Calculated properties

TS of the silylation Co(CH2CHCH2)(CO)3(g) + Si2Cl6(g) → Co(SiCl3)(CO)3(g) + SiCl3CH2CHCH2(g), singlet-state reaction | ωB97X-D3(BJ) | interatomic distance R(Si-C) of the incipient bond: 1.90 angstrom | Mayer bond index for the forming Si-C bond: 1.03
metathesis reaction Si(CH3)4 + GeH4 → SiH(CH3)3 + GeH3CH3 in the gas phase | ωB97X-D3(BJ) | reacting Si-C bond length in reactant 1: 1.88 angstrom | Mayer bond index for the Si-C bond that reacts in the first reactant: 1.12 | Hirshfeld atomic charge on silicon in reactant 1: 0.39 e | reacting Ge-H bond distance in reactant 2: 1.53 angstrom | second-reactant Mayer bond order for the Ge–H bond that undergoes reaction: 0.96 | Hirshfeld charge of the germanium atom in the second reactant: 0.24 e